{"formula": "Li₂AgSb", "sg": "Fm3̄m", "xc": "DFT (PBEsol)", "density of electronic states g(E) within roughly 0.2 eV on either side of the Fermi level [states/eV per atom]": 0.293, "mean carrier speed at the Fermi energy [10⁵ m/s]": 6.511}
{"formula": "HfSnSe₄", "sg": "P4̄m2", "xc": "revTPSS", "density of electronic states g(E) within roughly 0.2 eV on either side of the Fermi level [states/eV per atom]": 0.175}
{"formula": "LiYS₂", "sg": "R3̄m", "xc": "DFT (PBEsol)", "theoretical electronic band gap [eV]": 1.7}
{"formula": "BeCr₃Al₉", "sg": "P6₃/mmc", "xc": "DFT (PBE)", "atomic volume [Å3/atom]": 14}
{"formula": "LaAgGa₃", "sg": "I4̄m2", "xc": "DFT (LDA)", "atomic volume [Å3/atom]": 19}
{"formula": "LiAu", "sg": "Pm-3m", "case": "on the lattice of LiHg", "xc": "WC", "theoretical electronic band gap [eV]": 0.0}
{"formula": "Tl2CoGe2O6", "sg": "C2221", "xc": "PBE+U", "E_f [eV atom⁻¹]": -1.7}
{"formula": "MnFe2Ni2", "sg": "P4/mmm", "case": "-2.25% uniaxial strain along [001]", "xc": "PET-OMat-S (machine-learned potential)", "strain energy Es [meV per atom]": 2.439, "longitudinal stress in uniaxial tension (+) or compression (−) [GPa]": -2.986}